Calculated properties

Calculations on the aqueous cleavage of the Si-O bond of Si(OSiH3)2(CH3)-OSiH3 (a cluster model of a low-k organosilicate) by water (helped by F⁻) (3 additional explicit water molecules, 1 M etchant, associative mechanism) with r²SCAN-D4/SMD//B3LYP-D4 (remark: this method missed its lab check) yield a free-energy difference at 25 °C (first intermediate, an adduct, minus separated reactants) of 60.0 kJ mol⁻¹, a free energy at 25 °C of the second activated complex (2 hydrogen transfers) relative to the sum of the individual reactant free energies of 80.7 kJ mol⁻¹, a ΔG(IM2) relative to isolated reactants (adduct, T = 25 °C) of 73.7 kJ mol⁻¹ and a relative Gibbs energy of TS3 (Si-O scission and H transfer, 25 °C, separated reactants = 0) of 75.5 kJ mol⁻¹.
Calculations on wet-etch cleavage of the Si-C bond of SiF3-CF3 by HF2⁻ in water (cluster stand-in for an as-deposited or plasma-exposed low-k film) (3 additional explicit water molecules, 1 M etchant, associative mechanism) with ωB97M-V/C-PCM//B3LYP-D4 (remark: this method missed its lab check) yield a free-energy difference at 25 °C (first intermediate, an adduct, minus separated reactants) of -69.3 kJ mol⁻¹, a ΔG(isolated reactants → TS2) at 25 °C (Si-F formation and 2 H transfers in TS2) of -62.5 kJ mol⁻¹, a ΔG(IM2) relative to isolated reactants (adduct, T = 25 °C) of -86.7 kJ mol⁻¹, a Gibbs energy of the third transition state relative to the separated reactants (Si-C breaks and 2 H transfers, 25 °C) of 20.5 kJ/mol and a ΔGPC relative to isolated reactants (T = 25 °C) of -200.3 kJ mol⁻¹.
With DLPNO-CCSD(T)/CBS//B3LYP-D4 plus ωB97M-V/SMD solvation, we obtain for F⁻-mediated splitting of SiF3-OSiH3 (SiO2 model cluster) at its Si–O bond under aqueous conditions (4 additional explicit water molecules, 1 M etchant, associative mechanism) (remark: this method missed its lab check) a free-energy difference at 25 °C (first intermediate, an adduct, minus separated reactants) of -26.5 kJ mol⁻¹, a Gibbs free energy change ΔG on going from the separated reactants to the second TS (Si–O bond formation) at 25 °C of -8.3 kJ mol⁻¹, a ΔG(IM2) relative to isolated reactants (adduct, T = 25 °C) of -20.0 kJ mol⁻¹, a relative free energy ΔG of the adduct INT3 at 25 °C with the separated reactants as reference of 19.2 kJ mol⁻¹, a ΔG of adduct intermediate IM4 with respect to the separate reactants at 25 °C of -0.1 kJ mol⁻¹ and a Gibbs energy change from the separated reactants to the fifth transition state (Si–O bond rupture) at 25 °C of -1.3 kJ mol⁻¹.
Calculations on the aqueous cleavage of the Si-N bond of Si(NH2)3-N(CH3)SiH3 (a cluster model of SiCN) by HF with H3O⁺ (3 further explicit waters, etchant at 1 mol/L, its parts already together, associative path) with ωB97M-V/SMD//B3LYP-D4 (remark: this method missed its lab check) yield a free-energy difference at 25 °C (first intermediate, an adduct, minus separated reactants) of -51.9 kJ mol⁻¹, a free energy at 25 °C of the second activated complex (2 hydrogen transfers) relative to the sum of the individual reactant free energies of -49.7 kJ mol⁻¹ and a relative free energy ΔG of the adduct INT3 at 25 °C with the separated reactants as reference of -94.7 kJ mol⁻¹.